Computed values

Compound & Space group & Method & Remark & Result \\
\hline
PbMnF6 & R-3 & HSE06 & - & harmonic mean of the directional hole effective masses 0.868 m₀; highest spin moment of any atom 2.672 μB \\
TaNb3Ni4Ga4 & P-43m & r²SCAN & - & harmonic mean of the directional hole effective masses 0.208 m₀; maximum zone-centre vibrational frequency of the computational cell 278.3 1/cm; mixing enthalpy with respect to F$\bar{4}$3m TaNiGa and F$\bar{4}$3m NbNiGa -0.174 meV/atom \\
Ba1 Hf1 O5 Si1 & C2/c & r²SCAN & doubtful: two programs disagree under PBEsol & harmonic mean of the directional hole effective masses 1.526 m₀ \\
Cs$_2$SeI$_4$ & I4/mmm & SCAN+rVV10 & doubtful & harmonic mean of the directional hole effective masses 4.206 m₀ \\
BaSrSeTe & R3m & PBEsol+D3 & - & harmonic mean of the directional hole effective masses 0.394 m₀ \\
K2PbHgCl6 & R3 & vdW-DF2 & - & harmonic mean of the directional hole effective masses 1.137 m₀ \\
SrMgAsI & R$\bar{3}$m & r2SCAN+D3(BJ) & - & harmonic mean of the directional hole effective masses 0.556 m₀ \\
KRbTl$_2$O$_2$ & Cm & r²SCAN & - & harmonic mean of the directional hole effective masses 1.721 m₀ \\
CaSrICl$_3$ & R3m & r²SCAN & - & harmonic mean of the directional hole effective masses 1.374 m₀ \\
Hg$_5$SSe$_4$ & R3m & HISS & doubtful: the gap is so narrow that the bands may be inverted & harmonic mean of the directional hole effective masses 0.057 m₀ \\
BaAg$_2$SiS$_4$ & I$\bar{4}$2m & PBEsol & - & harmonic mean of the directional hole effective masses 0.480 m₀; shear modulus (VRH average) 16.10 GPa; Young's modulus (Voigt–Reuss–Hill average) 44.14 GPa; C$_{11}$ 86.66 GPa; C$_{12}$ 74.81 GPa; C$_{13}$ 43.44 GPa \\
CaZrSiGeO$_7$ & P1 & N12 & doubtful & harmonic mean of the directional hole effective masses 3.280 m₀ \\